TmSb (Fm-3m): theory against experiment

### Grüneisen parameter at 300 K
| source | value | notes |
|---|---|---|
| expt. | -1.4 | single crystal, crystal-field Schottky contribution, below 10 K, not lattice value, thermal expansion |
| PBEsol, quasi-harmonic to first order | 1.4 | calculated |